Computed values

With PET-OMat-S (machine-learned potential), we obtain for W$_4$GeSi$_7$ (Pm, #6) (+5.4% shear deformation between [100] and [010]) a strain-induced change in total energy of 18.64 meV/atom and a tangential stress of 7.987 GPa. Calculations on CdAl2HfO6 (P-3m1) (+3% biaxial strain in the (0001) plane) with DFT (PBE) yield a strain-induced change in total energy of 12.35 meV/atom and an average of the two in-plane principal stresses (tension taken as positive) of 5.750 GPa. Calculations on cadmium mercury beryllium sulfide (CdHgBe$_2$S$_4$) (P3m1, #156) (uniaxial strain ∥ [0001]: -0.75%) with PBE+rVV10L yield a strain-induced change in total energy of 0.481 meV/atom and a tension-positive uniaxial stress of -0.969 GPa. Calculations on SnSi$_5$Ge$_6$ (P3m1, #156) (biaxially strained by -1.5% in the (0001) plane) with SevenNet-l3i5 (machine-learned potential) yield a strain-induced change in total energy of 4.404 meV/atom and an average of the two in-plane principal stresses (tension taken as positive) of -2.061 GPa.